compound	space group	functional	result
CaHf3TiSe8	R-3m	r2SCAN+rVV10	V_zz at the Ca nucleus -0.47 ×10²¹ V/m²; EFG asymmetry (Ca) 0.18; magnitude of e²qQ/h at the Ca site 0.467 MHz; highest zero-field quadrupole resonance frequency of the Ca nuclei 0.100 MHz; V_zz at the Hf nucleus -6.36 ×10²¹ V/m²; EFG asymmetry (Hf) 0.02
OsKRb₂O₄	I4/mmm, #139	DFT (r2SCAN)	V_zz at the Rb nucleus 2.96 ×10²¹ V/m²; EFG asymmetry (Rb) 0.45; magnitude of e²qQ/h at the Rb site 9.56 MHz; highest zero-field quadrupole resonance frequency of the Rb nuclei 4.94 MHz; V_zz at the K nucleus 4.08 ×10²¹ V/m²; EFG asymmetry (K) 0.37